Crystal  Symmetry  Method  Calculated energy gap [eV]
TiCl2  R3m  LC-ωPBE  5.06